Calculated properties

1. AuAl (P21/m), Al vacancy, the 2e Al site whose nearest neighbor is Au at 2.61 Å, cell with β = 92°: r2SCAN + dilute-defect thermodynamics (remark: not checked against measurements) effective E_f of the defect in stoichiometric material at low T 0.90 eV
2. SiN(ads) on RuAl(100) with Al termination: RPBE//rev-vdW-DF2 (remark: the same calculation in rev-vdW-DF2 missed its lab check) formation energy relative to NH₃(g), SiH₄(g) and H₂(g) 0.60 eV